Task: estimate the PBEsol on HSE06 geometries result for Ni substituting for Al in alpha-alumina (charge -1, spin 1, about C3 symmetry).
Answer: total spin population on the Al atoms 0.01 electrons, total spin population on the Ni atoms 1.55 electrons and total spin population on the O atoms 0.44 electrons

Task: estimate the HSE06 result for a pair made of Hf substituting for Al and a N self-interstitial in wurtzite aluminum nitride [P6₃mc] (charge +1, spin 1/2, about C1 symmetry).
Answer: total spin population on the Al atoms 0.07 electrons, total spin population on the Hf atoms -0.01 electrons and total spin population on the N atoms 0.95 electrons